DFT results

* GaAuS₂ in R-3m: DFT-PBEsol lowest zone-center optical phonon frequency (negative if imaginary) 67.58 cm^-1
* AlNaP₂Se₆ in C2: MACE-MPA-0+D3(BJ) (machine-learned potential) lowest zone-center optical phonon frequency (negative if imaginary) 66.63 cm^-1